Simulation summary

tetragonal Sn2Al in I4/mmm, no. 139, uniaxial strain ε = -4.5% along [110] by GGA-PBE -> cell parameter a 3.408 Å, unit cell dimension c 12.69 Å, density 5.987 g/cm³, mean distance to the closest neighbouring atom 2.980 Å, shortest Sn–X distance (X in the first shell) 2.980 Å, maximum first-shell Sn–neighbour separation r_max 3.160 Å
NbTiO4 in Pc by GGA-PBE -> max. atomic spin moment m_s 0.417 μ_B
PbZnSe2 in R3m, at 3 GPa by GGA-PBE -> theoretical energy band gap 0.33 eV
W2ZrS6 in P3m1, -0.5% biaxial strain in the (0001) plane by GFN1-xTB (tight binding) -> DOS near E_F (about ±0.2 eV) 0.141 states/eV per atom, elastic strain energy 0.585 meV per atom, average of the two in-plane principal stresses (tension taken as positive) -1.068 GPa